First-principles data

WPt2S3Se3 (space group Cm)
functional: r2SCAN+rVV10
ΔH_f: -0.39 eV per atom

SnZrSSe3, nanosheet, uniaxial ΔL/L_0 = +2% along the in-plane direction orthogonal to a shortest lattice vector
functional: DFT-r2SCAN
remark: doubtful
conduction band minimum below the vacuum level: 5.88 eV

Pt5LiAg2 (space group I4/mmm), -1.5% biaxial strain in the (001) plane
functional: DFT-r2SCAN
volume: 15.0 Å³ per atom

Zr4Si5Ge3 (space group Cm, #8)
functional: DFT-HSE06
volume: 17.1 Å³ per atom

SiTe3 (space group P4/mmm, #123)
functional: revTPSS
volume: 28.6 Å³ per atom

Cd2Pb2STe3 (space group C2/m, #12)
functional: DFT-r2SCAN
volume: 29.4 Å³ per atom

TiZrHf2O8 (space group C2/m, #12)
functional: CAM-B3LYP
calculated direct band gap: 7.275 eV

Ni4PtMn (space group Cmmm, #65)
functional: AM05
D(E) averaged from about 0.2 eV below to about 0.2 eV above E_F: 1.132 states/eV per atom
spin polarization P close to the Fermi level: -45.59 %
largest local magnetic moment (spin contribution): 3.337 μ_B